DFT results

| Crystal | Space group | Case | Method | Remark | Workfunction [eV] |
|---|---|---|---|---|---|
| CaPtZn3(110) surface | Cmcm | film thickness 10.3 Å | SOGGA | - | 4.00 |
| LaYS2(11-20) surface | R-3m | film thickness 5.9 Å | r2SCAN | - | 2.28 |
| CoPd3(11-20) surface | R-3m | film thickness 4.0 Å | r2SCAN | - | 4.52 |
| Ta3Pd(100) surface | Cmmm | film thickness 5.2 Å | HSE06 | - | 3.80 |
| CaMgY2 | P4/mmm | (110) surface, 5.3 Å film | r2SCAN+SOC | - | 3.10 |
| HfZrAsP(11-20) surface | R3m | film thickness 3.7 Å | PBEsol | - | 4.45 |
| VO | P4/nmm | (100) surface, 7.0 Å film | PBEsol | - | 3.72 |
| YSc5P6(010) surface | C2/m | film thickness 16.9 Å | r2SCAN | - | 4.36 |
| Hf2CuGe(010) surface | P21/m | film thickness 3.7 Å | r2SCAN+D3(BJ)-ATM | - | 3.61 |
| Y6AsSe5(010) surface | C2/m | film thickness 12.1 Å | HSE12s | - | 2.66 |
| CoPt2O6 | - | (10-10) film, about 13 Å thick (on the ordered crystal's own axes), with Se for the outermost O | PBEsol | - | 5.39 |
| Nb2Co2GaSb(110) surface | I-42d | film thickness 4.1 Å | PBEsol | - | 4.31 |
| Co4PtNi4(110) surface | I4/mmm | film thickness 21.2 Å | r2SCAN | doubtful: the run may have ended in a false, metastable or unconverged electronic or spin state | 4.79 |
| La2InGa | Fm-3m | (110) surface, 13.5 Å film | r2SCAN+D3(BJ)-ATM | - | 3.10 |
| FePt5Zn4 | P4/mmm | (110) surface, 4.0 Å film | HSE06 | - | 4.78 |
| HfTi2N2(100) surface | Immm | film thickness 4.6 Å | PBEsol | - | 3.33 |
| BaGeAs(11-20) surface | P-6m2 | film thickness 18.3 Å | HSE06 | doubtful | 3.21 |
| Nb2Se3 | P3m1 | sheet, 3 layers | rMS-RPBEl | doubtful | 5.04 |
| La3Cu2Zn7(100) surface | C2/m | film thickness 8.8 Å | r2SCAN | - | 3.11 |
| MoRh2Al(110) surface | P4/mmm | film thickness 6.0 Å | r2SCAN | - | 4.66 |
| IrSnSe4 | C2/m | freestanding sheet, N = 4 layers | v2-sregTM | - | 5.87 |
| SrHfPt(100) surface | P4/nmm | film thickness 9.3 Å | r2SCAN | - | 3.07 |
| TaMoS3Te | P2/m | sheet, 2 layers | LDA | - | 5.91 |
| PdNi3B2(110) surface | Fmm2 | film thickness 5.6 Å | vdW-DF | - | 4.79 |